First-principles data

| formula | space group | theory | result |
|---|---|---|---|
| Y-Rh-Ag compound Y2Rh2Ag | P4/mbm, #127 | DFT (r2SCAN) | Y 4d partial density of states at the Fermi level per eV per Y atom 0.49; Rh 4d partial density of states at the Fermi level per eV per Rh atom 0.43; Ag 4d partial density of states at the Fermi level per eV per Ag atom 0.066 |
| rubidium gold fluoride Rb2AuF | Pnma, #62 | r²SCAN+rVV10 | mean Bader atomic volume of rubidium 27.3 Å^3; mean Bader atomic volume of gold 49.2 Å^3; mean Bader atomic volume of fluorine 18.3 Å^3 |
| yttrium tantalum nitride YTaN2 | P63/mmc, #194 | DFT (r2SCAN) | mean atoms-in-molecules (AIM) charge on Y 1.85 e; mean atoms-in-molecules (AIM) charge on Ta 1.83 e; mean atoms-in-molecules (AIM) charge on N -1.84 e |
| RbK3Na2As2 | P3m1 | r²SCAN+rVV10 | computed minimum direct energy gap 0.58 eV |
| Y8SbTe4Se3 | R-3m, #166 | r²SCAN+rVV10 | Y 4d partial density of states at the Fermi level per eV per Y atom 0.72; Sb 5s partial density of states at the Fermi level per eV per Sb atom 0.007; Sb 5p partial density of states at the Fermi level per eV per Sb atom 0.076; Te 5s partial density of states at the Fermi level per eV per Te atom 0.005; Te 5p partial density of states at the Fermi level per eV per Te atom 0.089; Se 4p partial density of states at the Fermi level per eV per Se atom 0.042 |
| zirconium niobium germanide ZrNbGe | I4/mmm, #139 | DFT (r2SCAN) | electronic DOS at the Fermi energy 0.45 per eV per atom |
| Tl2Au2P2Se6 | C2/m, #12 | r²SCAN with spin–orbit coupling | spin splitting ΔEVB 0.00 meV; valence-band linear Rashba/Dresselhaus spin-splitting coefficient 0.00 eV Å; conduction-electron spin splitting 0.00 meV; conduction-band spin-splitting coefficient α 0.00 eV Å |
| francium potassium lutetium iodide Fr2KLuI6 | Fm-3m, #225 | r²SCAN+rVV10 shifted to the HSE06 gap | long-wavelength limit of the optical refractive index n∞ 1.86; high-frequency dielectric constant 3.44; refractive index at 589 nm 1.91; reciprocal dispersive power 23; direct absorption onset at α = 1 μm⁻¹ 4.78 eV; computed absorption onset energy minus bandgap 0.21 eV |